Simulation summary

When Ga2AlB2As5 in R3m is calculated with GGA-PBEsol, the volume is 18.9 Å³/atom.